Within PBE, a (110)-oriented surface of CdCu2Zr (space group Fm-3m, no. 225) is found to have a surface energy per unit area of 1.50 J/m^2.
The (10-12) surface of Ti2InN (space group P63/mmc) was studied in r2SCAN+rVV10, where its workfunction equals 3.64 eV.
Pd2YPr (space group Pmmn, no. 59) was studied in r2SCAN (remark: 4f levels left out), where its calculated bandgap energy equals 0.00 eV.
SmScPd (space group P-62m) was studied in a learned potential, which relaxed it where DFT didn't, where its relaxed volume (MLIP only) equals 23.18 A^3/atom, its E_form (relaxed and evaluated with an ML potential) equals -0.596 eV atom⁻¹ and its energy above the convex hull after relaxation with a machine-learned potential alone equals 38 meV atom⁻¹.
Within r2SCAN, Ta2Y3Si3 (space group P6_3/mcm, no. 193) is found to have an atomic volume of 20.1 A^3/atom.
Co4FeMnGe2 (space group Amm2, no. 38) was studied in r2SCAN, where its theoretical density equals 8.78 g cm⁻³, its formation energy with respect to competing phases equals 50 meV atom⁻¹, its cohesive energy E_c equals 4.51 eV atom⁻¹ and its DOS at the Fermi level equals 0.18 per eV per atom.
Sn3ZrO8 (space group P2, no. 3) was studied in HSE06, where its calculated bandgap energy equals 4.19 eV.
Within VASP (PBEsol with hybrid band edges), GeO2 containing 10^15.5 Al atoms/cm³, grown at 750 °C and anion richness 1 (0 = anion-poor, 1 = anion-rich) is found to have an acceptor level E_A of 0.313 eV.
Within r2SCAN, PtMg2 (space group Pnma, no. 62) is found to have a magnetic moment per atom of 0.00 μB/atom.
Within PBE, Y4Sb3 (space group I-43d, no. 220) is found to have a formation enthalpy of -1.04 eV atom⁻¹.
Ga3Zr2 (space group Immm, no. 71) (no spin) was studied in r2SCAN, where its formation enthalpy equals -0.65 eV atom⁻¹.
Within HSE06, with the vacuum from r2SCAN+rVV10, a (100)-oriented surface of baddeleyite-type NbON is found to have a HSE06 E_vac − E_VBM at the most stable surface of 7.80 eV and an E_vac − E_C (HSE06) of 5.04 eV.